First-principles data

Calculations on gaseous YCl (name: yttrium monochloride) with binary-encounter-Bethe (BEB) theory on Hartree-Fock orbitals with an ωB97M-V threshold (remark: not checked against measurements; Hartree-Fock's electronic state may differ from DFT's) yield an electron-impact ionization rate constant (Maxwellian EEDF, T<sub>e</sub> = 2 eV) of 2.3e-15 m³/s, an electron-impact ionization rate constant (Maxwellian EEDF, T<sub>e</sub> = 3 eV) of 9.3e-15 m³/s, an electron-impact ionization rate constant (Maxwellian EEDF, T<sub>e</sub> = 5 eV) of 3.3e-14 m³/s and an electron-impact ionization rate constant (Maxwellian EEDF, T<sub>e</sub> = 10 eV) of 1.1e-13 m³/s.
With LAK on r²SCAN geometries, we obtain for an In atom (neighbours O at 2.05, 2.12, 2.19 and 2.24 Å; H at 1.89 and 1.94 Å; nearest metal Zn at 2.96 Å; 1.83 Å from the defect) at an O vacancy holding two H (charge +1; as two H on metals; the missing O was bonded to 1 In, 1 Ga and 2 Zn; nearest metals In at 1.8 Å, Zn at 2.2 Å, Zn at 2.2 Å, Ga at 2.3 Å and Zn at 3.5 Å) in a-InGaZnO (In:Ga:Zn = 2:1:1) (remark: a learned potential made the glass; the structure isn't a minimum in HSE06; the isotropic part lacks core polarization; this form is never the stable one in HSE06) a ¹¹⁵In Fermi contact hyperfine coupling of -349 MHz, a smallest-magnitude principal value of the ¹¹⁵In hyperfine tensor of -328 MHz, an intermediate-magnitude principal value of the ¹¹⁵In hyperfine tensor of -356 MHz and a ¹¹⁵In hyperfine coupling tensor principal component (largest in magnitude) of -362 MHz.
With rev-vdW-DF2, we obtain for the reaction Ni(CH2CHCH2)(Cp)* → Ni(CH2CHCH2)* + (Cp)* on Ni/Si-terminated NiSi(111) (remark: this method missed its lab check; DFT didn't follow the whole path) an E<sub>TS</sub> − E<sub>IS</sub>, with the adsorbed reactant as initial state of 0.38 eV and an E<sub>TS</sub> relative to the gas-phase reactant of -1.54 eV.
Calculations on the reaction MoCp2* → Mo(Cp)* + (Cp)* on Mo(111) with RPBE//rev-vdW-DF2 (remark: this method puts whole depositions too far uphill) yield an energy change of the surface reaction, each species adsorbed on its own of -1.24 eV.
Calculations on the band of the bend of OH bonded to Si (mixed with the Si-O stretch of OH bonded to Si; motion of the slab's own bonds; one mode per cell) at the reacting site after the step O-H* + (O)2HfCl2* → (O)3HfCl* + HCl (earlier: HfCl4 binds at O-H and loses Cl as HCl, then the grafted group loses Cl as HCl to another O-H) on amorphous SiO2 with 4.1 OH per nm² (1.5 nm² cell) with DFT-PBEsol (remark: not checked against measurements; one small patch, and a learned potential made the glass; the product may have lower forms; less sure, as it couples to atoms that were held) yield a per-cell infrared absorption intensity for light polarized normal to the surface of 32 km/mol.
With LC-ωPBE-D3(BJ)/SMD//B3LYP-D4, we obtain for the OH⁻-induced splitting of the Si–N bond of the water-solvated silicon nitride cluster Si(NH2)3-NHSi(OH)3 (3 additional explicit water molecules, 1 M etchant, associative mechanism) (remark: this method missed its lab check; in ωB97M-V/SMD it lies below a neighboring minimum, so is no barrier from that side) a ΔG(separated reactants → TS2) at 25 °C with 2 H transfers in TS2 of 34.0 kJ/mol and a G<sub>rel</sub> of the 4th TS (H transfer, 25 °C, zero at separated reactants) of 0.6 kJ/mol.
Calculations on cyclo[C(CH<sub>2</sub>CH<sub>3</sub>)CH(O)CHCHCHCH]_ads → cyclo[C(CH<sub>2</sub>CH<sub>2</sub>)CH(O)CHCHCHCH]_ads + H_ads at the ruthenium (10-11) surface with optB88-vdW//rev-vdW-DF2 (remark: the same calculation in rev-vdW-DF2 missed its lab check) yield an E<sub>TS</sub> − E<sub>IS</sub>, with the adsorbed reactant as initial state of 0.65 eV.
Calculations on the gas-phase reaction Ta(NEt)(OiPr)3 → Ta(NEt)(OiPr)2 + OiPr with ωB97M-V//PBE0-D3(BJ) (remark: not checked against measurements) yield a BDE at 298 K of 483.1 kJ/mol, a Gibbs energy change on reaction at 298 K and 1 bar of 418 kJ/mol, a Gibbs energy change on reaction at 500 K and 1 bar of 372 kJ/mol and a Gibbs energy change on reaction at 700 K and 1 bar of 327 kJ/mol.
Calculations on an O atom (bonded to 2 In and 2 Zn; 3.17 Å from the defect) at an O vacancy holding one H (charge -1; as H on metal; the missing O was bonded to 2 Ga and 1 Zn; nearest metals Ga at 1.4 Å, Ga at 1.4 Å, Zn at 1.9 Å, Ga at 3.8 Å and In at 3.8 Å) in amorphous InGaZnO4 of low density (5.24 g/cm³) with DFT (r2SCAN) (remark: such values missed their lab check; a learned potential made the glass; metals trap two of the electrons, and in HSE06 such forms are almost never as stable as charge +1) yield a ¹⁷O quadrupolar coupling constant C_Q of 2.36 MHz and a quadrupolar asymmetry parameter η<sub>Q</sub> of 0.85.
Calculations on MoOCl<sub>3</sub> + SiHCl<sub>3</sub> → MoO(SiCl<sub>3</sub>)Cl<sub>2</sub> + HCl (silylation, gas phase) with PBE0-D3(BJ)//ωB97X-D3(BJ) (remark: not checked against measurements) yield an enthalpy of reaction at 298 K of 52.3 kJ/mol.
Calculations on the gas-phase reaction AsH2(tBu) → AsH(tBu) + H with a collision-limit estimate on ωB97M-V//PBE0-D3(BJ) (remark: not checked against measurements) yield a log10(k∞,max/s⁻¹) at 200 °C of -16.9, a log10(k∞,max/s⁻¹) at 300 °C of -11.0 and a log10(k∞,max/s⁻¹) at 400 °C of -6.9.
Calculations on the reaction Si-H* + BCl3 → Si-BCl2* + HCl (ligand exchange on a hydrogen-ended surface) on Si0.5Ge0.5(100)-(2×1), with one H on each dimer atom (1.22 nm² cell) with ωB97M-V//r²SCAN+rVV10 with a CCSD(T) cluster correction (remark: not checked against measurements; one random arrangement of the alloy) yield an energy of adsorption before reaction, with negative values for bound states of -0.34 eV, a net reaction energy including product desorption, from separated reactants to separated products of 0.49 eV, an E(adsorbed products) − E(separated reactants), before desorption of 0.30 eV and a ΔE<sub>des</sub> of the gaseous product of 0.19 eV.
With ωB97M-V/C-PCM//B3LYP-D4, we obtain for the aqueous cleavage of the Ge-Si bond of GeH(GeH3)2-SiH3 (a cluster model of SiGe) by HF2⁻ (3 further explicit waters, etchant at 1 mol/L, direct path with no adduct) (remark: this method missed its lab check) a free energy of the pre-reaction complex with respect to the isolated reactants at 25 °C of 46.9 kJ/mol, a relative Gibbs energy ΔG of the intermediate (bond cleaved, incoming group bound to the central atom, 25 °C, separated reactants as zero) of 178.8 kJ/mol, a relative Gibbs energy of TS2 at 25 °C (forming Ge–O bond, 2 H transfers, separated reactants = 0) of 182.0 kJ/mol and a Gibbs free energy of the product complex relative to the separated reactants at 25 °C of 32.8 kJ/mol.
With r²SCAN ΔSCF on r²SCAN+rVV10 geometries, we obtain for a C atom (bonded to 3 H and B; one of 3 alike) of intact adsorbed BMe3 on bare Si(100) in the p(2×2) buckled-dimer reconstruction (adsorption density 0.85 nm⁻²) (remark: not checked against measurements; at best metastable, as a reacted form is lower) a core-level C 1s binding-energy shift (relative to C bonded to 3 H and B in gaseous BMe3) of -2.26 eV, an initial-state part of the C 1s shift (relative to C bonded to 3 H and B in gaseous BMe3) of -0.27 eV and a final-state (screening) part of the C 1s shift (relative to C bonded to 3 H and B in gaseous BMe3) of -1.99 eV.
Calculations on an O atom (bonded to 1 In, 1 Ga and 1 Zn at 1.83 to 2.10 Å) in amorphous In-Ga-Zn oxide (In:Ga:Zn = 2:2:1) (defect-free, quenched sample 8) with r²SCAN with semicore states (remark: such values missed their lab check; a learned potential made the glass) yield a ¹⁷O quadrupolar coupling constant C_Q of 4.15 MHz.
Calculations on the reaction O-H* + HfCp2Me2 → O-Hf(C5H5)2Me* + CH4 (HfCp2Me2 = bis(cyclopentadienyl)dimethylhafnium) on β-Si3N4(0001) with 6.0 OH and 6.0 NH per nm² (1.50 nm² cell) with r²SCAN+rVV10 (remark: not checked against measurements; the slab has a lower form) yield a final-state energy with products adsorbed, relative to reactants at infinite separation of -2.64 eV, a net reaction energy with reactants and products at infinite separation of -2.44 eV and a gaseous product desorption energy of 0.20 eV.